With DFT (PBEsol), we obtain for the (110) surface of Nb2Cr2CN in P4mm (8.6 Å film) (remark: doubtful) a mean distance to the closest neighbouring atom of 2.016 angstrom, a vertical distance between the film's topmost and bottommost nuclei of 6.846 angstrom and a shortest interatomic distance d_min of 1.935 angstrom. With DFT (LDA), we obtain for monoclinic WMo3S2Te6 in Pm (remark: doubtful: it includes the strain energy of another functional's geometry) an E_form of -0.38 eV atom⁻¹. With HSE06@PBE, we obtain for the (11-20) trigonal B2NP surface in P3m1 (5.8 Å film) an ionization potential (IP) of 5.69 eV. Calculations on a free-standing 2D crystal of monoclinic BiSbSeTe2 in C2/m (2 layers) with PBE+D3 yield a harmonic average of the effective mass of holes over crystal directions of 0.333 m0.